Task: estimate the DD-PBE0 on HSE06 geometries result for the Rh_Al defect in corundum (Al2O3) (charge -3, spin 1/2, about C1 symmetry, nucleus: O with 3 Al at 1.81 to 1.83 Å and 1 Rh at 2.05 Å, 2.05 Å from the atom with the most spin) (remark: this charge is never the stable one).
Answer: a_iso(¹⁷O) -4.19 MHz, anisotropic ¹⁷O hyperfine coupling constant b (A∥ = a + 2b) -5.25 MHz, ¹⁷O nuclear quadrupole coupling e²Qq/h -1.52 MHz and atomic spin population (Voronoi partitioning) 0.033 electrons

Q: What does binary-encounter-Bethe (BEB) theory on G0W0 levels//ωB97X-D3(BJ) give for gaseous In(OiPr)3 (name: triisopropoxoindium) (remark: not checked against measurements)?
A: The σ_ion (total, electron impact, 70 eV) is 35.9 Å², the σ_ion (total, electron impact, 100 eV) is 35.5 Å², the σ_ion (total, electron impact, 200 eV) is 28.8 Å², the σ_ion (total, electron impact, 500 eV) is 17.3 Å² and the σ_ion (total, electron impact, 1000 eV) is 10.6 Å².

Task: estimate the PBE0-D3(BJ)//ωB97X-D3(BJ) result for the gas-phase ion-pair formation e⁻ + MnCp(CO)2(NCMe) → MnCp(CO)2⁻ + MeCN⁺ + e⁻ (NCMe: acetonitrile) (remark: not checked against measurements; the double hybrid and the other functionals disagree).
Answer: 0 K thermochemical limit for the reaction 11.54 eV

Q: What does r²SCAN+rVV10 on rev-vdW-DF2 geometries give for an ordered monolayer of the carboxylic acid C7H6O2 (R-COOH → RCOO* + H*, R = phenyl, H* on a surface anion) on unfunctionalized GaN(10-10) (3.04 × 10¹⁴ molecules/cm², 1 per cell) (remark: not checked against measurements)?
A: The energy of reaction per attached molecule starting from the unfunctionalised substrate and the gas (negative if downhill) is -4.04 eV.

Q: What does HSE06 on r²SCAN geometries give for an O atom (bonded to 1 In, 1 Ga and 2 Zn; to 1 Ga and 2 Zn without the defect; 2.96 Å from the defect) at an O vacancy holding two H (charge +2; as one H on metal and a hydroxyl; the missing O was bonded to 1 In, 1 Ga and 1 Zn; nearest metals Ga at 1.7 Å, In at 2.3 Å, Zn at 2.4 Å, In at 3.3 Å and Zn at 3.4 Å) in amorphous indium gallium zinc oxide with an atomic ratio of In:Ga:Zn = 2:1:2 (remark: such values missed their lab check; a learned potential made the glass)?
A: The nuclear quadrupole coupling constant C_Q of ¹⁷O is -2.40 MHz.

Task: estimate the DD-r²SCAN result for Bi on Si's site next to Se on Si's site in diamond cubic Si (Fd-3m) (in its lowest form at each charge).
Answer: min eig(Pij), elastic dipole tensor, q = +1, EF − E_VBM = 0 (positive for expansion) 8.2 eV, middle of the three eigenvalues of the elastic dipole P, charge state q = +1, Fermi level pinned at the VBM, P > 0 for expansion 8.2 eV and highest elastic dipole principal value for the defect with charge +1, Fermi level at the top of the valence band (expansion positive) 18.4 eV

Q: What does PBEsol on HSE06 geometries give for C_N–Si_Al in wurtzite AlN (P63mc, #186) (charge +1, spin 1/2, about Cs symmetry, nucleus: Al with 3 N at 1.87 to 1.91 Å and 1 C at 1.99 Å, 1.99 Å from the atom with the most spin, mean of 2 alike)?
A: The e²qQ/h of ²⁷Al is 4.01 MHz and the atomic spin population (Voronoi partitioning) is 0.012 electrons.

Task: estimate the ωB97M-V//ωB97X-D3(BJ) result for the gas-phase dissociative electron attachment e⁻ + YCl3(thf) → YCl3⁻ + THF (thf: tetrahydrofuran) (remark: not checked against measurements).
Answer: 0 K thermochemical limit for the reaction 0.15 eV